r²SCAN gives Sc4GaBiN (Cmcm) a quadrupole coupling size (Bi) of 95.8 MHz, a highest NQR line (Bi) of 15.7 MHz, a field gradient Vzz (N) of 2.11 ×10²¹ V/m², a field gradient's asymmetry (N) of 0.02, a quadrupole coupling size (N) of 1.04 MHz and a highest NQR line (N) of 0.787 MHz.